formula & space group & theory & Hill-averaged shear modulus G_H [GPa] & aggregate Young's modulus Y (VRH) [GPa] & Poisson's ratio (Voigt–Reuss–Hill average) & polycrystalline longitudinal sound velocity [km s⁻¹] & transverse sound velocity v_t of the polycrystalline aggregate [km s⁻¹] & Θ_D (elastic) [K] \\
\hline
K4P2PtS8 & P-1 & MACE-MPA-0+D3(BJ) (machine-learned potential) & 9.41 & 24.47 & 0.300 & 3.359 & 1.794 & 203.1 \\